Compound, Symmetry, System, Theory, Remark, Result
wurtzite AlN, -, "point defect Zn_i, neutral defects at 1e20 cm⁻³", HSE06 (partly with r²SCAN force constants) + T-matrix and Boltzmann transport, the same calculation in r2SCAN missed its lab check, mean phonon-defect scattering rate from the force-constant change alone (2 THz) 0.43 ns⁻¹; mean phonon-defect scattering rate from the force-constant change alone (3 THz) 3.0 ns⁻¹; mean phonon-defect scattering rate from the force-constant change alone (4 THz) 85 ns⁻¹; mean phonon-defect scattering rate from the force-constant change alone (6 THz) 130 ns⁻¹; mean phonon-defect scattering rate from the force-constant change alone (8 THz) 160 ns⁻¹; mean phonon-defect scattering rate from the force-constant change alone (12 THz) 180 ns⁻¹
zinc-blende GaP, -, "point defect As_Ga, neutral defects at 1e20 cm⁻³", PBEsol (partly with r²SCAN force constants) + T-matrix and Boltzmann transport, "the same calculation in r2SCAN missed its lab check; from a small supercell, whose images affect the defect strongly; the force constants are rough", mean phonon-defect scattering rate from the force-constant change alone (0.5 THz) 0.22 ns⁻¹; mean phonon-defect scattering rate from the force-constant change alone (1 THz) 5.1 ns⁻¹; mean phonon-defect scattering rate from the force-constant change alone (1.5 THz) 67 ns⁻¹; mean phonon-defect scattering rate from the force-constant change alone (2 THz) 240 ns⁻¹; mean phonon-defect scattering rate from the force-constant change alone (3 THz) 49 ns⁻¹
BN, "F-43m, #216", "point defect P_B, charge state +2, free-carrier scattering neglected, defect concentration 1 × 10²⁰ cm⁻³", HSE06 (partly with r²SCAN force constants) + T-matrix and Boltzmann transport, the same calculation in r2SCAN missed its lab check on dopants that give free carriers; the defect's scattering is probably a little low, mean phonon-defect scattering rate from the force-constant change alone (3 THz) 0.010 ns⁻¹; mean phonon-defect scattering rate from the force-constant change alone (4 THz) 0.036 ns⁻¹; mean phonon-defect scattering rate from the force-constant change alone (6 THz) 0.21 ns⁻¹; mean phonon-defect scattering rate from the force-constant change alone (8 THz) 0.72 ns⁻¹; mean phonon-defect scattering rate from the force-constant change alone (12 THz) 3.2 ns⁻¹; mean phonon-defect scattering rate from the force-constant change alone (16 THz) 14 ns⁻¹
diamond cubic Si, Fd-3m, "O on Si's site, neutral, O relaxed off the site, like an interstitial beside a vacancy, 1e20 defects/cm³", r²SCAN + T-matrix and Boltzmann transport, this method missed its lab check, mean phonon-defect scattering rate from the force-constant change alone (1 THz) 0.90 ns⁻¹; mean phonon-defect scattering rate from the force-constant change alone (1.5 THz) 9.8 ns⁻¹; mean phonon-defect scattering rate from the force-constant change alone (2 THz) 190 ns⁻¹; mean phonon-defect scattering rate from the force-constant change alone (3 THz) 99 ns⁻¹; mean phonon-defect scattering rate from the force-constant change alone (4 THz) 130 ns⁻¹; mean phonon-defect scattering rate from the force-constant change alone (6 THz) 150 ns⁻¹
B1 MgO, -, "magnesium-site vanadium, charge state 0, 3 unpaired spins, defect concentration 1e20 cm⁻³", r²SCAN + T-matrix and Boltzmann transport, this method missed its lab check; leaves out scattering by the defect's spin or reorientation, mean phonon-defect scattering rate from the force-constant change alone (2 THz) 0.094 ns⁻¹; mean phonon-defect scattering rate from the force-constant change alone (3 THz) 0.41 ns⁻¹; mean phonon-defect scattering rate from the force-constant change alone (4 THz) 1.1 ns⁻¹; mean phonon-defect scattering rate from the force-constant change alone (6 THz) 4.3 ns⁻¹; mean phonon-defect scattering rate from the force-constant change alone (8 THz) 14 ns⁻¹; mean phonon-defect scattering rate from the force-constant change alone (12 THz) 45 ns⁻¹
beta-Si3N4, P63/m, "As on N's site, 6h N site, neutral, As relaxed off the site, 1e20 defects/cm³", PBEsol (partly with r²SCAN force constants) + T-matrix and Boltzmann transport, the same calculation in r2SCAN missed its lab check; this method makes the pure crystal's conductivity far too high, mean phonon-defect scattering rate from the force-constant change alone (2 THz) 0.81 ns⁻¹; mean phonon-defect scattering rate from the force-constant change alone (3 THz) 9.5 ns⁻¹; mean phonon-defect scattering rate from the force-constant change alone (4 THz) 18 ns⁻¹; mean phonon-defect scattering rate from the force-constant change alone (6 THz) 130 ns⁻¹; mean phonon-defect scattering rate from the force-constant change alone (8 THz) 130 ns⁻¹; mean phonon-defect scattering rate from the force-constant change alone (12 THz) 110 ns⁻¹
zinc-blende AlAs, F-43m, "P on As's site, neutral, 1e20 defects/cm³", PBEsol (partly with r²SCAN force constants) + T-matrix and Boltzmann transport, the same calculation in r2SCAN missed its lab check, mean phonon-defect scattering rate from the force-constant change alone (0.5 THz) 0.00028 ns⁻¹; mean phonon-defect scattering rate from the force-constant change alone (1 THz) 0.0056 ns⁻¹; mean phonon-defect scattering rate from the force-constant change alone (1.5 THz) 0.049 ns⁻¹; mean phonon-defect scattering rate from the force-constant change alone (2 THz) 0.40 ns⁻¹; mean phonon-defect scattering rate from the force-constant change alone (3 THz) 5.4 ns⁻¹; mean phonon-defect scattering rate from the force-constant change alone (4 THz) 8.2 ns⁻¹
rutile SnO2, -, "point defect In_Sn, charge state -1, free-carrier scattering neglected, defect concentration 1 × 10²⁰ cm⁻³", PBEsol (partly with r²SCAN force constants) + T-matrix and Boltzmann transport, the same calculation in r2SCAN missed its lab check on dopants that give free carriers; the defect's scattering is probably a little low, mean phonon-defect scattering rate from the force-constant change alone (1.5 THz) 0.13 ns⁻¹; mean phonon-defect scattering rate from the force-constant change alone (2 THz) 0.63 ns⁻¹; mean phonon-defect scattering rate from the force-constant change alone (3 THz) 20 ns⁻¹; mean phonon-defect scattering rate from the force-constant change alone (4 THz) 12 ns⁻¹; mean phonon-defect scattering rate from the force-constant change alone (6 THz) 48 ns⁻¹; mean phonon-defect scattering rate from the force-constant change alone (8 THz) 25 ns⁻¹
AlSb, F-43m, "Be on Al's site, charge -1, no free-carrier scattering, 1e20 defects/cm³", PBEsol (partly with r²SCAN force constants) + T-matrix and Boltzmann transport, the same calculation in r2SCAN missed its lab check on dopants that give free carriers; the defect's scattering is probably a little low, mean phonon-defect scattering rate from the force-constant change alone (0.5 THz) 0.0047 ns⁻¹; mean phonon-defect scattering rate from the force-constant change alone (1 THz) 0.13 ns⁻¹; mean phonon-defect scattering rate from the force-constant change alone (1.5 THz) 2.7 ns⁻¹; mean phonon-defect scattering rate from the force-constant change alone (2 THz) 19 ns⁻¹; mean phonon-defect scattering rate from the force-constant change alone (3 THz) 9.8 ns⁻¹
cubic diamond (C), -, "point defect Cr_i, neutral defects at 1e20 cm⁻³", PBEsol (partly with r²SCAN force constants) + T-matrix and Boltzmann transport, "the same calculation in r2SCAN missed its lab check; from a small supercell, whose images affect the defect strongly; rough, as a distortion around the defect is nearly unstable", mean phonon-defect scattering rate from the force-constant change alone (4 THz) 950 ns⁻¹; mean phonon-defect scattering rate from the force-constant change alone (6 THz) 100 ns⁻¹; mean phonon-defect scattering rate from the force-constant change alone (8 THz) 190 ns⁻¹; mean phonon-defect scattering rate from the force-constant change alone (12 THz) 170 ns⁻¹; mean phonon-defect scattering rate from the force-constant change alone (16 THz) 210 ns⁻¹; mean phonon-defect scattering rate from the force-constant change alone (24 THz) 210 ns⁻¹
α-Al2O3, R-3c, "Ni on Al's site, charge -1, 2 unpaired electrons, no free-carrier scattering, 1e20 defects/cm³", HSE06 (partly with r²SCAN force constants) + T-matrix and Boltzmann transport, the same calculation in r2SCAN missed its lab check on dopants that give free carriers; the defect's scattering is probably a little low; leaves out scattering by the defect's spin or reorientation, mean phonon-defect scattering rate from the force-constant change alone (2 THz) 0.064 ns⁻¹; mean phonon-defect scattering rate from the force-constant change alone (3 THz) 0.33 ns⁻¹; mean phonon-defect scattering rate from the force-constant change alone (4 THz) 1.2 ns⁻¹; mean phonon-defect scattering rate from the force-constant change alone (6 THz) 8.6 ns⁻¹; mean phonon-defect scattering rate from the force-constant change alone (8 THz) 25 ns⁻¹; mean phonon-defect scattering rate from the force-constant change alone (12 THz) 71 ns⁻¹
4H-SiC, -, "point defect In_C, 4H structure, defect on C_h with net charge +2 and 3 unpaired electrons, carrier scattering not included, 1e20 defects per cm³", HSE06 (partly with r²SCAN force constants) + T-matrix and Boltzmann transport, "the same calculation in r2SCAN missed its lab check on dopants that give free carriers; the defect's scattering is probably a little low; leaves out scattering by the defect's spin or reorientation; from a small supercell, whose images affect the defect strongly", mean phonon-defect scattering rate from the force-constant change alone (2 THz) 0.35 ns⁻¹; mean phonon-defect scattering rate from the force-constant change alone (3 THz) 1.9 ns⁻¹; mean phonon-defect scattering rate from the force-constant change alone (4 THz) 8.3 ns⁻¹; mean phonon-defect scattering rate from the force-constant change alone (6 THz) 250 ns⁻¹; mean phonon-defect scattering rate from the force-constant change alone (8 THz) 160 ns⁻¹; mean phonon-defect scattering rate from the force-constant change alone (12 THz) 120 ns⁻¹
β-Ga2O3, C2/m, "F on O's site, threefold (two octahedral Ga neighbors) O site, charge +1, no free-carrier scattering, 1e20 defects/cm³", PBEsol (partly with r²SCAN force constants) + T-matrix and Boltzmann transport, the same calculation in r2SCAN missed its lab check on dopants that give free carriers; the defect's scattering is probably a little low; the longest shear waves are probably too slow, mean phonon-defect scattering rate from the force-constant change alone (1 THz) 0.10 ns⁻¹
hexagonal GaN, -, "point defect Mg_i, charge state +2, free-carrier scattering neglected, defect concentration 1 × 10²⁰ cm⁻³", PBEsol (partly with r²SCAN force constants) + T-matrix and Boltzmann transport, the same calculation in r2SCAN missed its lab check on dopants that give free carriers; the defect's scattering is probably a little low, mean phonon-defect scattering rate from the force-constant change alone (1 THz) 0.043 ns⁻¹; mean phonon-defect scattering rate from the force-constant change alone (1.5 THz) 0.25 ns⁻¹; mean phonon-defect scattering rate from the force-constant change alone (2 THz) 0.96 ns⁻¹; mean phonon-defect scattering rate from the force-constant change alone (3 THz) 10 ns⁻¹; mean phonon-defect scattering rate from the force-constant change alone (4 THz) 110 ns⁻¹; mean phonon-defect scattering rate from the force-constant change alone (6 THz) 110 ns⁻¹
alpha-Ge, -, "point defect Re_Ge, charge state -1, free-carrier scattering neglected, defect concentration 1 × 10²⁰ cm⁻³", PBEsol (partly with r²SCAN force constants) + T-matrix and Boltzmann transport, the same calculation in r2SCAN missed its lab check on dopants that give free carriers; the host's gap nearly or wholly closes in this functional, mean phonon-defect scattering rate from the force-constant change alone (0.5 THz) 0.024 ns⁻¹; mean phonon-defect scattering rate from the force-constant change alone (1 THz) 0.54 ns⁻¹; mean phonon-defect scattering rate from the force-constant change alone (1.5 THz) 12 ns⁻¹; mean phonon-defect scattering rate from the force-constant change alone (2 THz) 72 ns⁻¹; mean phonon-defect scattering rate from the force-constant change alone (3 THz) 50 ns⁻¹; mean phonon-defect scattering rate from the force-constant change alone (4 THz) 4.9 ns⁻¹
GaInZnO4, "R3m, #160", "point defect Be_Zn, ordered model, charge q = 0, n_def = 1×10²⁰ cm⁻³", HSE06 (partly with r²SCAN force constants) + T-matrix and Boltzmann transport, "the same calculation in r2SCAN missed its lab check; the real, disordered material conducts heat much less well", mean phonon-defect scattering rate from the force-constant change alone (0.5 THz) 0.012 ns⁻¹; mean phonon-defect scattering rate from the force-constant change alone (1 THz) 0.13 ns⁻¹; mean phonon-defect scattering rate from the force-constant change alone (1.5 THz) 0.61 ns⁻¹; mean phonon-defect scattering rate from the force-constant change alone (2 THz) 1.5 ns⁻¹; mean phonon-defect scattering rate from the force-constant change alone (3 THz) 33 ns⁻¹; mean phonon-defect scattering rate from the force-constant change alone (4 THz) 39 ns⁻¹